When Eu5(BO3)3F (Pnma) is calculated with DFT-r2SCAN, the magnetization is 1.66 T.
When Hf4Co7Si6 (Im-3m) is calculated with DFT-r2SCAN, the magnetization is 0.044 T and the spin polarization ratio at the Fermi level is 57 %.
We ran r2SCAN+U+rVV10 on CuVCl4 (P2/m) and found that its magnetization is 0.18 T and its spin polarization ratio at the Fermi level is 100 %.
When vanadium(III) oxyfluoride (Ama2) is calculated with r2SCAN+U, the magnetization is 0.71 T.
We ran DFT-r2SCAN on Ti2TaMn3 (P4/mmm) and found that its magnetization is 0.26 T and its spin polarization ratio at the Fermi level is -60 %.
When K2HgPaI6 (R3) is calculated with r2SCAN+rVV10, the magnetization is 0.024 T.
We ran DFT-r2SCAN on YPuO2Te (I4mm) and found that its magnetization is 0.59 T.
We ran DFT-r2SCAN on CaTi4S8 (R-3m) and found that its magnetization is 0.021 T and its spin polarization ratio at the Fermi level is -2 %.
We ran r2SCAN+U+rVV10 on CaCo2Mn4O12 (P1) and found that its magnetization is 0.68 T.
When TiV2Ir (F-43m) is calculated with DFT-r2SCAN, the magnetization is 0.18 T and the spin polarization ratio at the Fermi level is -78 %.
We ran r2SCAN+U on Tl2PuCl6 (P21/c) and found that its magnetization is 0.16 T.
We ran DFT-r2SCAN on Ag6UF12 (R-3) and found that its magnetization is 0.075 T and its spin polarization ratio at the Fermi level is -93 %.
We ran DFT-r2SCAN on V2MnIr (F-43m) and found that its magnetization is 0.42 T and its spin polarization ratio at the Fermi level is -32 %.
When C26H32N4NiO4P2S4 (P-1) is calculated with r2SCAN+rVV10, the magnetization is 0.031 T.
When TiRuPtCu (Pmmm) is calculated with DFT-r2SCAN, the magnetization is 0.10 T and the spin polarization ratio at the Fermi level is -44 %.
We ran DFT-r2SCAN on La5Au2C2 (Pbam) and found that its magnetization is 0.040 T and its spin polarization ratio at the Fermi level is 1 %.